Calculated properties

Y-doped polar orthorhombic HfO2 (Pca2₁) with Y on 6.25% of cation sites and charge-compensating vacancies on 1.56% of O sites, film orientation (111), biaxial strain -2%, one Hf30Y2O63 SQS, switching path: uniform, via Pbcm, oxygen through the cation planes by LDA (remark: not checked against measurements) => switching barrier 149.1 meV per formula unit, energy of the reversed state relative to the start, with the dopants left in place 8.6 meV per formula unit, spontaneous polarization (half the charge switched along c) 66.1 μC/cm²
Ag-doped polar orthorhombic HfO2 (Pca2₁) with Ag on 6.25% of cation sites and charge-compensating vacancies on 4.69% of O sites, zero pressure, single Hf30Ag2O61 SQS realization, lowest switching path found with all atoms free to move independently, 32 f.u. by PBEsol (remark: not checked against measurements) => switching barrier 17.8 meV per formula unit
Sc-doped polar orthorhombic HfO2 (Pca2₁) with Sc on 6.25% of cation sites and charge-compensating vacancies on 1.56% of O sites, film orientation (001), biaxial strain +2%, one Hf30Sc2O63 SQS, switching path: uniform, via Pbcm, oxygen through the cation planes by PBEsol (remark: not checked against measurements) => switching barrier 167.3 meV per formula unit, energy of the reversed state relative to the start, with the dopants left in place 2.1 meV per formula unit, spontaneous polarization (half the charge switched along c) 69.4 μC/cm²
La-doped polar orthorhombic ZrO2 (Pca2₁) with La on 6.25% of cation sites and charge-compensating vacancies on 1.56% of O sites, Zr30La2O63 SQS (one configuration), (001) film strained biaxially by +1%, collective polarization reversal, o-t-o path by LDA (remark: not checked against measurements; the tetragonal structure is distorted) => switching barrier 39.2 meV per formula unit, energy of the reversed state relative to the start, with the dopants left in place 33.2 meV per formula unit, spontaneous polarization (half the charge switched along c) 44.1 μC/cm²
Mg-doped polar orthorhombic ZrO2 (Pca2₁) with Mg on 6.25% of cation sites and charge-compensating vacancies on 3.12% of O sites, (001) film, +2% biaxial strain, Zr30Mg2O62 SQS cell, homogeneous polarization switching with polar and spacer layers interchanged by r²SCAN (remark: not checked against measurements) => switching barrier 17.1 meV per formula unit, energy of the reversed state relative to the start, with the dopants left in place 13.9 meV per formula unit, spontaneous polarization (half the charge switched along c) 33.8 μC/cm²
wurtzite GaN with 8.33% Mg and 8.33% Zr on the cation sublattice, -2% biaxially strained (0001) film, disorder represented by a single Ga40Mg4Zr4N48 SQS, concerted polarization flip through the flat-layered hexagonal structure by r2SCAN+rVV10 (remark: not checked against measurements) => switching barrier 543.4 meV per formula unit, energy of the reversed state relative to the start, with the dopants left in place 4.1 meV per formula unit, spontaneous polarization (half the charge switched along c) 135.3 μC/cm²
wurtzite GaN with 8.33% Ca and 8.33% Ti on the cation sublattice, -2% biaxially strained (0001) film, disorder represented by a single Ga40Ca4Ti4N48 SQS, concerted polarization flip through the flat-layered hexagonal structure by r²SCAN (remark: not checked against measurements) => switching barrier 555.3 meV per formula unit, energy of the reversed state relative to the start, with the dopants left in place 7.5 meV per formula unit, spontaneous polarization (half the charge switched along c) 135.4 μC/cm²
non-centrosymmetric orthorhombic Pca21 HfO2 with Se on 3.12% of the anion positions, zero stress, Hf32O62Se2 supercell, homogeneous switching via Pbcm with O atoms crossing the cation planes by r²SCAN (remark: not checked against measurements) => switching barrier 113.4 meV per formula unit, energy of the reversed state relative to the start, with the dopants left in place 0.1 meV per formula unit, spontaneous polarization (half the charge switched along c) 60.2 μC/cm²
zirconium-doped wurtzite ZnO (2.08% of the cation sites) with 2.08% compensating cation vacancies, zero pressure, single Zn46ZrO48 SQS realization, lowest switching path found with all atoms free to move independently, 48 f.u. by r2SCAN+rVV10 (remark: not checked against measurements) => switching barrier 56.1 meV per formula unit
Tm-doped polar orthorhombic HfO2 (Pca2₁) with Tm on 6.25% of cation sites and charge-compensating vacancies on 1.56% of O sites, zero external stress, single Hf30Tm2O63 SQS cell, concerted ferroelectric switching via tetragonal geometry by HSE06 on r2SCAN+rVV10 geometries (remark: not checked against measurements; the tetragonal structure is distorted) => switching barrier 60.6 meV per formula unit
Gd-doped polar orthorhombic HfO2 (Pca2₁) with Gd on 12.5% of cation sites and charge-compensating vacancies on 3.12% of O sites, film orientation (001), biaxial strain 0%, one Hf28Gd4O62 SQS, switching path: uniform, via Pbcm, oxygen through the cation planes by LDA (remark: not checked against measurements) => switching barrier 176.8 meV per formula unit, energy of the reversed state relative to the start, with the dopants left in place 24.5 meV per formula unit, spontaneous polarization (half the charge switched along c) 70.2 μC/cm²
polar o-ZrO2 co-doped on the cation sublattice with Sr (6.25%) and Nb (12.5%), zero stress, single Zr26Nb4Sr2O64 SQS cell, homogeneous polarization switching with polar and spacer layers interchanged by HSE06 on r2SCAN+rVV10 geometries (remark: not checked against measurements) => switching barrier 28.4 meV per formula unit
polar o-HfO2 co-doped on the cation sublattice with Al (6.25%) and W (3.12%), zero external stress, single Hf29Al2WO64 SQS cell, concerted ferroelectric switching via tetragonal geometry by LDA (remark: not checked against measurements; the tetragonal structure is distorted) => switching barrier 49.6 meV per formula unit, energy of the reversed state relative to the start, with the dopants left in place 9.3 meV per formula unit, spontaneous polarization (half the charge switched along c) 52.6 μC/cm²
Mg-doped polar orthorhombic Hf0.75Zr0.25O2 (Pca2₁) with Mg on 6.25% of cation sites and charge-compensating vacancies on 3.12% of O sites, no applied stress, one quasirandom Hf23Zr7Mg2O62 supercell, single-domain homogeneous reversal, Pbcm-mediated, O crossing from one side of the cation planes to the other by PBEsol (remark: not checked against measurements) => switching barrier 158.3 meV per formula unit, energy of the reversed state relative to the start, with the dopants left in place 13.6 meV per formula unit, spontaneous polarization (half the charge switched along c) 68.8 μC/cm²
polar o-HfO2 co-doped on the cation sublattice with Mg (6.25%) and W (6.25%), no applied stress, one quasirandom Hf28Mg2W2O64 supercell, single-domain homogeneous reversal, Pbcm-mediated, O crossing from one side of the cation planes to the other by HSE06 on r2SCAN+rVV10 geometries (remark: not checked against measurements) => switching barrier 177.4 meV per formula unit
polar orthorhombic (Pca21) Hf0.75Zr0.25O2 with uncompensated vacancies on 6.25% of the O sites, stress-free, one quasi-random Hf24Zr8O60 cell, lowest unconstrained path found for polarization reversal in 32 formula units by r2SCAN+rVV10 (remark: not checked against measurements; the saddle is unconfirmed; a path that begins at a vacancy wasn't tried) => switching barrier 59.2 meV per formula unit